Computed values

anatase TiO2 in I41/amd, Al on Ti's site, net spin 1 μB at charge 0 and 0 μB at charge -1 / HSE06 + one-dimensional multiphonon theory (remark: the same atoms are lower as another defect; other routes probably dominate; such values missed their lab check badly, and real capture can be far faster) / direct multiphonon capture cross-section at 300 K (electron capture at charge 0) 5.2e-21 cm² / direct multiphonon capture cross-section at 150 K (electron capture at charge 0) 1.8e-21 cm² / direct multiphonon capture cross-section at 450 K (electron capture at charge 0) 1.6e-20 cm² / direct multiphonon capture coefficient at 300 K (electron capture at charge 0) 6.5e-14 cm³/s / activation energy of the capture cross-section near 300 K (electron capture at charge 0) 0.06 eV
GaAs, vacancy-Ga pair (Vac_As–Ga_As), overall spin moment 0 μB when the defect charge is +1, 1 μB when it is 0, metastable arrangement when it is 0 / r2SCAN + one-dimensional multiphonon theory with HSE06 coupling (remark: near or past the s-wave limit, so it only shows fast capture; depends on where the coupling is taken; such values missed their lab check badly, and real capture can be far faster) / direct multiphonon capture cross-section at 300 K (hole capture at charge 0) 1.4e-13 cm²
α-Al2O3 in R-3c, Re on Al's site, net spin 1 μB at charge -3 and 0 μB at charge -4 / HISS + one-dimensional multiphonon theory with HSE06 coupling (remark: one charge is never the lowest (negative U); an unsure charge correction; the repulsion is overstated; such values missed their lab check badly, and real capture can be far faster) / direct multiphonon capture cross-section at 300 K (electron capture at charge -3) 1.2e-20 cm²
β-Ga2O3, vacancy-Hf pair (Vac_Ga–Hf_Ga), at Ga sites with 4 O neighbors (average 1.84 Å) and 4 O neighbors (average 1.84 Å), spin moment 1 μB in the -1 charge state and 0 μB in the -2 charge state, with the -2 charge state in a metastable structure / HSE06 + one-dimensional multiphonon theory (remark: it has rearranged away from the named sites; one charge is never the lowest (negative U); the carrier changes its orbital on the way; the host also self-traps holes; from an extrapolated curve; other routes probably dominate; such values missed their lab check badly, and real capture can be far faster) / direct multiphonon capture cross-section at 300 K (hole capture at charge -2) 4e-15 cm² / direct multiphonon capture cross-section at 150 K (hole capture at charge -2) 2.9e-15 cm² / direct multiphonon capture cross-section at 450 K (hole capture at charge -2) 6.6e-15 cm² / direct multiphonon capture coefficient at 300 K (hole capture at charge -2) 2.4e-08 cm³/s / activation energy of the capture cross-section near 300 K (hole capture at charge -2) 0.03 eV
sinoite (Si2N2O), Fe-for-Si substitution, total magnetic moment 3 μB for q = +1 and 4 μB for q = 0 / HISS + one-dimensional multiphonon theory with HSE06 coupling (remark: the spin is unsure; near or past the s-wave limit, so it only shows fast capture; such values missed their lab check badly, and real capture can be far faster) / direct multiphonon capture cross-section at 300 K (hole capture at charge 0) 2.4e-14 cm²
Ge, C-Bi pair (C_Ge–Bi_Ge), total magnetic moment 1 μB for q = 0 and 0 μB for q = -1 / DD-r2SCAN + one-dimensional multiphonon theory with HSE06 coupling (remark: from an extrapolated curve; other routes probably dominate; such values missed their lab check badly, and real capture can be far faster) / direct multiphonon capture cross-section at 300 K (hole capture at charge -1) 2.8e-18 cm²
low quartz (SiO2), interstitial B, overall spin moment 1 μB when the defect charge is +2, 0 μB when it is +1, metastable arrangement when it is +1 / r2SCAN + one-dimensional multiphonon theory with HSE06 coupling (remark: one charge is never the lowest (negative U); one vibration describes it poorly; other routes probably dominate; depends on where the coupling is taken; such values missed their lab check badly, and real capture can be far faster) / direct multiphonon capture cross-section at 300 K (electron capture at charge +2) 3.4e-16 cm²
ZnTe in F-43m, Cl on Te's site, net spin 1 μB at charge 0 and 0 μB at charge -1 / HISS + one-dimensional multiphonon theory with HSE06 coupling (remark: one charge is never the lowest (negative U); one vibration describes it poorly; such values missed their lab check badly, and real capture can be far faster) / direct multiphonon capture cross-section at 300 K (electron capture at charge 0) 7.6e-17 cm²
hexagonal La2O3 in P-3m1, Cu on La's site, net spin 1 μB at charge +1 and 0 μB at charge 0 / DD-r2SCAN + one-dimensional multiphonon theory with HSE06 coupling (remark: it has rearranged away from the named sites; the same atoms are lower as another defect; the host also self-traps holes; from an extrapolated curve; such values missed their lab check badly, and real capture can be far faster) / direct multiphonon capture cross-section at 300 K (hole capture at charge 0) 5.4e-15 cm²
4H-SiC in P6_3mc, no. 186, O-N pair (O_C–N_C), C(h)–C(h) pair, M = 0 μB (q = +3), M = 1 μB (q = +2) / HISS + one-dimensional multiphonon theory with HSE06 coupling (remark: the pair isn't bound at some charges; one vibration describes it poorly; the repulsion is overstated; such values missed their lab check badly, and real capture can be far faster) / direct multiphonon capture cross-section at 300 K (hole capture at charge +2) 2e-22 cm²
monoclinic HfO2, H-Sn pair (H_i–Sn_Hf), total magnetic moment 0 μB for q = +1 and 1 μB for q = 0 / DD-r2SCAN + one-dimensional multiphonon theory with HSE06 coupling (remark: one charge is never the lowest (negative U); from an extrapolated curve; near or past the s-wave limit, so it only shows fast capture; such values missed their lab check badly, and real capture can be far faster) / direct multiphonon capture cross-section at 300 K (electron capture at charge +1) 2.6e-13 cm²
AlN, P-for-N substitution, total magnetic moment 1 μB for q = +3 and 0 μB for q = +2 / DD-r2SCAN + one-dimensional multiphonon theory with HSE06 coupling (remark: the same atoms are lower as another defect; the repulsion is overstated; depends on where the coupling is taken; such values missed their lab check badly, and real capture can be far faster) / direct multiphonon capture cross-section at 300 K (hole capture at charge +2) 6e-24 cm²
ordered Hf0.5Zr0.5O2 in Pc, no. 7, vacancy-Mg pair (Vac_O–Mg_Hf), on the O sublattice with 2 Hf and 1 Zr neighbours, average bond length 2.11 Å, total magnetization 1 μB for q = -1 and 0 μB for q = -2, in a metastable structure at q = -2 / HSE06 + one-dimensional multiphonon theory (remark: such values missed their lab check badly, and real capture can be far faster) / direct multiphonon capture cross-section at 300 K (electron capture at charge -1) 3.1e-16 cm² / direct multiphonon capture cross-section at 150 K (electron capture at charge -1) 1e-16 cm² / direct multiphonon capture cross-section at 450 K (electron capture at charge -1) 4.7e-16 cm² / direct multiphonon capture coefficient at 300 K (electron capture at charge -1) 2.7e-09 cm³/s / activation energy of the capture cross-section near 300 K (electron capture at charge -1) 0.03 eV
baddeleyite (ZrO2), interstitial N, overall spin moment 0 μB when the defect charge is +1, 1 μB when it is 0, metastable arrangement when it is +1 / r2SCAN + one-dimensional multiphonon theory with HSE06 coupling (remark: a lower electronic state was found; one charge is never the lowest (negative U); one vibration describes it poorly; from an extrapolated curve; other routes probably dominate; such values missed their lab check badly, and real capture can be far faster) / direct multiphonon capture cross-section at 300 K (electron capture at charge +1) 1.2e-20 cm²
cubic Y2O3 in Ia-3, no. 206, vanadium-for-Y substitution, at the Y site with 6 O neighbors (average distance 2.28 Å), spin moment 1 μB in the +1 charge state and 2 μB in the 0 charge state / HISS + one-dimensional multiphonon theory with HSE06 coupling (remark: a real capture probably passes through an excited state; the carrier changes its orbital on the way; other routes probably dominate; depends on where the coupling is taken; such values missed their lab check badly, and real capture can be far faster) / direct multiphonon capture cross-section at 300 K (electron capture at charge +1) 1.4e-20 cm²
β-Si3N4 in P63/m, P on Si's site next to a vacancy of N, on the N site with 3 Si neighbours at a mean 1.74 Å, net spin 1 μB at charge +1 and 0 μB at charge 0 / HSE06 + one-dimensional multiphonon theory (remark: one charge is never the lowest (negative U); such values missed their lab check badly, and real capture can be far faster) / direct multiphonon capture cross-section at 300 K (hole capture at charge 0) 1.2e-15 cm² / direct multiphonon capture cross-section at 150 K (hole capture at charge 0) 1.3e-15 cm² / direct multiphonon capture cross-section at 450 K (hole capture at charge 0) 1.3e-15 cm² / direct multiphonon capture coefficient at 300 K (hole capture at charge 0) 1.4e-08 cm³/s / activation energy of the capture cross-section near 300 K (hole capture at charge 0) 0.00 eV
BN in F-43m, no. 216, vacant N site, total magnetic moment 1 μB for q = 0 and 0 μB for q = -1 / HISS + one-dimensional multiphonon theory with HSE06 coupling (remark: a lower electronic state was found; from an extrapolated curve; other routes probably dominate; such values missed their lab check badly, and real capture can be far faster) / direct multiphonon capture cross-section at 300 K (hole capture at charge -1) 6.4e-24 cm²
Si, Li-Au pair (Li_i–Au_Si), total magnetic moment 2 μB for q = 0 and 1 μB for q = -1 / r2SCAN + one-dimensional multiphonon theory with HSE06 coupling (remark: the spin is unsure; from an extrapolated curve; other routes probably dominate; such values missed their lab check badly, and real capture can be far faster) / direct multiphonon capture cross-section at 300 K (hole capture at charge -1) 4.3e-22 cm²
wurtzite GaN in P63mc, Be on Ga's site next to Zn on Ga's site, net spin 1 μB at charge +1 and 0 μB at charge 0 / HSE06 + one-dimensional multiphonon theory (remark: one charge is never the lowest (negative U); from an extrapolated curve; such values missed their lab check badly, and real capture can be far faster) / direct multiphonon capture cross-section at 300 K (hole capture at charge 0) 8.4e-16 cm² / direct multiphonon capture cross-section at 150 K (hole capture at charge 0) 8.3e-16 cm² / direct multiphonon capture cross-section at 450 K (hole capture at charge 0) 8.6e-16 cm² / direct multiphonon capture coefficient at 300 K (hole capture at charge 0) 8.4e-09 cm³/s / activation energy of the capture cross-section near 300 K (hole capture at charge 0) 0.00 eV
c-In2O3, Ca-for-In substitution, at the In site with 6 O neighbors (average distance 2.18 Å), spin moment 1 μB in the 0 charge state and 0 μB in the -1 charge state / DD-r2SCAN + one-dimensional multiphonon theory with HSE06 coupling (remark: the same atoms are lower as another defect; such values missed their lab check badly, and real capture can be far faster) / direct multiphonon capture cross-section at 300 K (electron capture at charge 0) 2.2e-18 cm²
InGaZnO4 in P2/m, no. 10, N-Li pair (N_O–Li_Zn), ordered-cation cell, O site, neighbours 2 Ga + 2 Zn, d_avg = 2.03 Å, M = 2 μB (q = +2), M = 1 μB (q = +1), metastable at q = +1 / r2SCAN + one-dimensional multiphonon theory with HSE06 coupling (remark: one charge is never the lowest (negative U); from an extrapolated curve; other routes probably dominate; such values missed their lab check badly, and real capture can be far faster) / direct multiphonon capture cross-section at 300 K (hole capture at charge +1) 5.7e-23 cm²
rutile SnO2, In-for-Sn substitution, total magnetic moment 2 μB for q = +1 and 1 μB for q = 0 / DD-r2SCAN + one-dimensional multiphonon theory with HSE06 coupling (remark: from an extrapolated curve; such values missed their lab check badly, and real capture can be far faster) / direct multiphonon capture cross-section at 300 K (hole capture at charge 0) 8.5e-15 cm²
rhombohedral perovskite LaAlO3, N-for-O substitution, overall spin moment 0 μB when the defect charge is +3, 1 μB when it is +2, metastable arrangement when it is +2 / DD-r2SCAN + one-dimensional multiphonon theory with HSE06 coupling (remark: it has rearranged away from the named sites; one charge is never the lowest (negative U); from an extrapolated curve; near or past the s-wave limit, so it only shows fast capture; such values missed their lab check badly, and real capture can be far faster) / direct multiphonon capture cross-section at 300 K (electron capture at charge +3) 5.2e-13 cm²
cubic Sc2O3, N-for-O substitution, total magnetic moment 2 μB for q = +3 and 1 μB for q = +2 / DD-r2SCAN + one-dimensional multiphonon theory with HSE06 coupling (remark: one charge is never the lowest (negative U); from an extrapolated curve; the repulsion is overstated; such values missed their lab check badly, and real capture can be far faster) / direct multiphonon capture cross-section at 300 K (hole capture at charge +2) 4.4e-20 cm²